First-principles data

magnesium monoxide, B-for-Mg substitution next to a F-for-O substitution, charge +1, spin 1/2, about Cs symmetry, nucleus: Mg with 6 O at 2.04 to 2.11 Å and 1 B at 2.54 Å, 2.54 Å from the atom with the most spin, mean of 2 alike
functional: PBEsol on HSE06 geometries
remark: the isotropic part lacks core polarization
²⁵Mg Fermi contact term a_iso: -6.38 MHz
axial component b of the ²⁵Mg hyperfine tensor (A∥ = A_iso + 2b): -0.14 MHz

4H-carborundum (space group P63mc), Mg-for-Si substitution next to a C self-interstitial, 4H polytype, charge -1, spin 1/2, on the quasi-cubic site of Si, about Cs symmetry, nucleus: Mg with 5 C at 2.05 to 2.22 Å, part of the defect, 2.22 Å from the atom with the most spin
functional: HSE06
remark: the isotropic part lacks core polarization
²⁵Mg Fermi contact term a_iso: 0.91 MHz
axial component b of the ²⁵Mg hyperfine tensor (A∥ = A_iso + 2b): 0.10 MHz